DFT results

Formula; Symmetry; Case; expt.; Functional; Result
MgMn3Ge2O8; C2/m; -; -; r²SCAN; largest spin moment on one atom 4.530 μB
copper cobalt sulfide CuCo2S4; Fd-3m; under 10 GPa pressure; -; r²SCAN; lowest optical phonon at the zone centre (negative if imaginary) 151.1 cm⁻¹
rhombohedral Th2Co17; -; under uniaxial strain of +1.5% in the [11-20] direction; -; GGA-PBEsol; volume 12.4 Å³/atom
nickel indium antimonide Ni4In7Sb; R3m; -; -; SevenNet-0 (machine-learned potential); volume 20.0 Å³/atom
TiBiFe2O6; R3; -; -; GGA-PBE; magnetic moment 0.01 μB/atom
Si3P4; P6_3/m; -; -; GGA-PBE; volume 21.8 Å³/atom
InF3; R-3c; -; a = 5.419, c = 14.43 Å (VF3 type); r²SCAN; lattice constant a 5.246 Å
LaGa2; P6/mmm; +1% biaxial strain in the (0001) plane; unstrained LaGa2 (AlB2 type (C32), P6/mmm): a = 4.33, c = 4.41 Å; GGA-PBEsol; "lattice constant a 4.339 Å; lattice constant c 4.332 Å; density 6.543 g/cm³; mean distance to the nearest neighbour 2.774 Å; shortest distance from La to its first shell of neighbours 3.312 Å; longest distance from La to its first shell of neighbours 3.312 Å"
YNaOS; P3m1; using the YAgOS cell parameters; -; GGA-PBEsol; theoretical band gap 2.14 eV
InGaAlP3; P3m1; -1% biaxial strain in the (0001) plane; -; GW (G0W0 from LDA); theoretical band gap 1.87 eV
W4SeTe7; Pm; -; -; LDA; density of states within about 0.4 eV of the Fermi level 0.295 states/eV per atom
ScB5As6; Amm2; -; -; rev-vdW-DF2; density of states within about 0.4 eV of the Fermi level 0.361 states/eV per atom